Computed values

Within transition-state theory on r2SCAN+rVV10, the reaction Mo(CO)6 → Mo(CO)5* + CO* at a full inhibitor layer of butanal (bound by butanal → C4H7O* + ½ H2; 4.0 per nm²), less one molecule per cell, on clean (110) facet of W (at a gas pressure of 10 Pa, in a 1.48 nm² simulation cell) (remark: not checked against measurements; an upper limit; with estimated vibrations) is found to have a log10 of the net rate per site in s⁻¹, ignoring competing reactions (150 °C) of 4.2, a log10 of the net rate per site in s⁻¹, ignoring competing reactions (250 °C) of 4.2 and a log10 of the net rate per site in s⁻¹, ignoring competing reactions (350 °C) of 4.1.